Computed values

According to r2SCAN with HSE06 band edges, antisite Mo on the N sublattice (MoN) in Mg<sub>3</sub>MoN<sub>4</sub> in Pmn2<sub>1</sub> (2a (0, 0.83, 0.14)) (remark: further charges may be stable) has a trap level E<sub>t</sub> − E<sub>v</sub> (+2/+1) of 2.57 eV, a trap depth E<sub>c</sub> − E<sub>t</sub> (+2/+1) of 1.69 eV, a trap level E<sub>t</sub> − E<sub>v</sub> (+1/0) of 2.92 eV, a trap depth E<sub>c</sub> − E<sub>t</sub> (+1/0) of 1.33 eV, a trap level E<sub>t</sub> − E<sub>v</sub> (0/−1) of 3.53 eV and a trap depth E<sub>c</sub> − E<sub>t</sub> (0/−1) of 0.72 eV.

At the r2SCAN+U level, the (100) face of RbVF<sub>4</sub>·2H<sub>2</sub>O in C2/c (terminated by half a layer of Rb, with H beneath) shows an isotropic surface stress f (tensile positive) of 0.4 N/m.

According to r2SCAN+U, a random solid solution of Fe<sub>0.25</sub>Al<sub>0.75</sub>BO<sub>3</sub> in R-3c has an average sphere-integrated spin moment magnitude per Fe atom of 4.04 μ_B.

At the DFT (r2SCAN) level, the (110) face of L21 Co<sub>2</sub>HfGa (Co<sub>2</sub>HfGa-terminated, with Co<sub>2</sub>HfGa beneath) shows an isotropic surface stress f (tensile positive) of 2.6 N/m.

According to DFT (r2SCAN), Ba3Ta4O12 in Im-3m has a density of states at the Fermi energy including spin-orbit interaction of 0.18 per eV per atom.

According to r2SCAN with HSE06 band edges, a N dopant on a Te site (NTe) in Cu<sub>2</sub>Al<sub>2</sub>TeS<sub>3</sub> in C2 (in the growth environment that most promotes this defect) (remark: further charges may be stable) has a formation energy (E<sub>F</sub> = E<sub>g</sub>/2) of 1.99 eV.

At the DFT (r2SCAN) level, Zn(BF<sub>4</sub>)F in C2/c shows an energy above the convex hull of 0.0 meV/atom, a cohesive energy E<sub>c</sub> of 4.57 eV per atom and a density ρ of 3.40 g/cm3.

According to r2SCAN+rVV10, CrTeBr in P3m1 has a calculated monolayer bandgap E<sub>g</sub> of 0.96 eV, a calculated minimum spin-conserving direct band gap of the monolayer of 1.93 eV and a calculated E<sub>g</sub> (monolayer, with SOC) of 0.69 eV.

According to DFT (r2SCAN), the (001) face of CrSn<sub>2</sub> in Fddd (Sn-terminated, with Sn beneath and, on the other side, Sn-terminated, with Cr beneath) has an avg. surface energy γ<sub>s</sub> of 0.62 J m-2 and a mean tensile surface stress τ (in-plane average) of 0.8 N/m.

According to hybrid DFT (HSE06), the (011) face of Rb<sub>2</sub>BiMoO<sub>4</sub>(PO<sub>4</sub>) in Ibca (Rb-terminated, with BiO beneath, from the bulk band edges) has an EA of 1.3 eV.

According to r2SCAN+rVV10 with HSE06 band edges, a Zr dopant on an Y site (ZrY) in CaYCuTeSe<sub>2</sub> in Cmcm (remark: further charges may be stable) has a trap level E<sub>t</sub> − E<sub>v</sub> (+1/0) of 0.96 eV and a trap depth E<sub>c</sub> − E<sub>t</sub> (+1/0) of 0.51 eV.

According to DFT (r2SCAN), EuAuIn<sub>2</sub> in Cmcm has a ΔH<sub>f</sub> of -0.7 eV per atom.